DFT results

According to HSE06, PdAuSn in I4mm, tetragonal has a density of states within about 0.4 eV of the Fermi level of 0.298 states/eV per atom.
At the r²SCAN+rVV10 level, copper incorporated on the cobalt sublattice (CuCo) (site 5 of 6) in Co$_6$PdNi in P3m1, trigonal (4.17% Cu) shows a density of states within about 0.4 eV of the Fermi level of 0.785 states/eV per atom, a spin polarisation near the Fermi level of -66.68 %, a net spin moment of the cell of 46.2 μB and a largest spin moment on one atom of 2.058 μB.
At the MS-PBEl level, a neutral iridium vacancy (VIr) in W$_2$IrRh in I4/mmm, tetragonal (32-atom cell) shows a density of states within about 0.4 eV of the Fermi level of 0.564 states/eV per atom.
At the r²SCAN+SOC level, a neutral niobium vacancy (VNb) in Nb$_2$CuSn in P4/mmm, tetragonal (32-atom cell) shows a density of states within about 0.4 eV of the Fermi level of 0.505 states/eV per atom.
According to HSE06, titanium incorporated on the tantalum sublattice (TiTa) in Ta$_2$W$_3$Mo$_2$ in C2/m, monoclinic (1 in 8) has a density of states within about 0.4 eV of the Fermi level of 0.479 states/eV per atom.
At the HSE06 level, Ca$_2$PtPd$_3$Si$_4$ in C222, orthorhombic shows a density of states within about 0.4 eV of the Fermi level of 0.339 states/eV per atom.
According to SOGGA, La$_2$CoPdC in P4/mmm, tetragonal has a density of states within about 0.4 eV of the Fermi level of 0.566 states/eV per atom.
According to PBEsol, cobalt incorporated on the chromium sublattice ($\mathrm{Co_{Cr}}$) in VCr$_2$Mn$_3$ in P4/mmm, tetragonal (1 in 8) has a density of states within about 0.4 eV of the Fermi level of 1.202 states/eV per atom, a spin polarisation near the Fermi level of -6.62 %, a net spin moment of the cell of 2.266 μB and a largest spin moment on one atom of 1.517 μB.
At the TASK level, manganese incorporated on the titanium sublattice (MnTi) in TiNi$_2$Al$_3$ in P4/mmm, tetragonal (1 in 4) shows a density of states within about 0.4 eV of the Fermi level of 0.401 states/eV per atom, a spin polarisation near the Fermi level of -2.34 %, a net spin moment of the cell of 2.72 μB and a largest spin moment on one atom of 3.665 μB.
According to LDA, AgCu2 in Cm has a density of states within about 0.4 eV of the Fermi level of 0.298 states/eV per atom.
According to MN15-L, silver incorporated on the palladium sublattice (AgPd) in Sc$_5$Pd$_4$Si$_6$ in Immm, orthorhombic (25% Ag) (remark: doubtful: the average over energy may be far from the value at the Fermi level itself, and can even change the other way) has a density of states within about 0.4 eV of the Fermi level of 0.332 states/eV per atom.
At the GFN1-xTB (tight binding) level, a neutral Sn vacancy in SnGe6Si in R3 (32-atom cell) shows a density of states within about 0.4 eV of the Fermi level of 0.362 states/eV per atom.
According to r2SCAN, phosphorus incorporated on the arsenic sublattice (PAs) in La$_4$SnAsS$_2$ in P2/m, monoclinic (1 in 4) has a density of states within about 0.4 eV of the Fermi level of 0.328 states/eV per atom.
According to r2SCAN, germanium incorporated on the indium sublattice (GeIn) in Mg$_2$Ni$_3$In$_3$ in P6$_3$/mcm, hexagonal (1 in 12) has a density of states within about 0.4 eV of the Fermi level of 0.362 states/eV per atom.
At the PBEsol level, Ag$_3$Cu in P4/nmm, tetragonal shows a density of states within about 0.4 eV of the Fermi level of 0.288 states/eV per atom.
At the PBEsol level, neutral antisite nickel on the platinum sublattice (NiPt) (next to 4 Fe, 4 Ni and 4 Pt) in Fe$_2$Pt$_3$Ni$_3$ in F222, orthorhombic (32-atom cell) (remark: doubtful: it relaxed to a cell whose proportions differ from the given one's by over 8%) shows a density of states within about 0.4 eV of the Fermi level of 0.947 states/eV per atom, a spin polarisation near the Fermi level of -54.29 %, a net spin moment of the cell of 38.12 μB and a largest spin moment on one atom of 3.097 μB.
At the r²SCAN+SOC level, lead incorporated on the silver sublattice (PbAg) in TiMo$_5$IrAg in Pmm2, orthorhombic (1 in 4) shows a density of states within about 0.4 eV of the Fermi level of 0.924 states/eV per atom.
According to MS1, hafnium incorporated on the tantalum sublattice ($\mathrm{Hf_{Ta}}$) in TaVAl$_6$ in P4/mmm, tetragonal (1 in 4) has a density of states within about 0.4 eV of the Fermi level of 0.242 states/eV per atom.
At the PBEsol level, a neutral hydrogen interstitial ($\mathrm{H_{i}}$) in Zr$_6$RuSn$_2$ in P$\bar{6}$2m, hexagonal (27-atom cell) shows a density of states within about 0.4 eV of the Fermi level of 0.932 states/eV per atom.
According to HSE06, platinum incorporated on the gold sublattice (PtAu) (12-fold site) in Au$_6$Ag in P4/mmm, tetragonal (1 in 24) has a density of states within about 0.4 eV of the Fermi level of 0.226 states/eV per atom.
According to HISS, Mg$_2$Au$_2$Ag in P4/mbm, tetragonal has a density of states within about 0.4 eV of the Fermi level of 0.260 states/eV per atom.
According to PBEsol, a neutral scandium vacancy (VSc) in ScCu$_6$O$_8$ in Fm$\bar{3}$m, cubic (60-atom cell) has a density of states within about 0.4 eV of the Fermi level of 0.500 states/eV per atom.
At the HSEsol level, a neutral vanadium vacancy ($\mathrm{Vac_{V}}$) in V$_2$MoGe$_6$ in C222, orthorhombic (36-atom cell) shows a density of states within about 0.4 eV of the Fermi level of 0.317 states/eV per atom.
According to HSE06, a neutral calcium vacancy (VCa) (site 1 of 3) in SrCa$_5$Ag$_6$ in P2/m, monoclinic (24-atom cell) has a density of states within about 0.4 eV of the Fermi level of 0.503 states/eV per atom.
At the r2SCAN level, La2PAs in P4/mmm shows a density of states within about 0.4 eV of the Fermi level of 0.109 states/eV per atom.
At the r²SCAN+SOC level, a neutral nitrogen vacancy (VN) (site 1 of 3) in Hf$_3$Zr$_3$CN$_3$ in Cm, monoclinic (30-atom cell) shows a density of states within about 0.4 eV of the Fermi level of 0.494 states/eV per atom.
According to HSE06, BaPt$_4$Al$_6$ in P$\bar{6}$m2, hexagonal has a density of states within about 0.4 eV of the Fermi level of 0.294 states/eV per atom.
At the PBEsol level, indium incorporated on the gold sublattice (InAu) in Au$_4$Ag in C2/m, monoclinic (1 in 24) shows a density of states within about 0.4 eV of the Fermi level of 0.279 states/eV per atom.
At the optB86b-vdW level, Ca4HfNb3N8 in R-3m shows a density of states within about 0.4 eV of the Fermi level of 0.308 states/eV per atom.
According to PBEsol, tantalum incorporated on the yttrium sublattice (TaY) in YPd$_7$ in Fm$\bar{3}$m, cubic (1 in 4) (remark: doubtful) has a density of states within about 0.4 eV of the Fermi level of 1.004 states/eV per atom.
According to PBEsol, a neutral Se interstitial in SrCuMnSe3 in Cmcm (36-atom cell) has a density of states within about 0.4 eV of the Fermi level of 0.327 states/eV per atom, a spin polarisation near the Fermi level of 68.07 %, a net spin moment of the cell of 24 μB and a largest spin moment on one atom of 3.880 μB.
At the r2SCAN level, ZrPt$_4$Pd in Cmcm, orthorhombic shows a density of states within about 0.4 eV of the Fermi level of 0.585 states/eV per atom.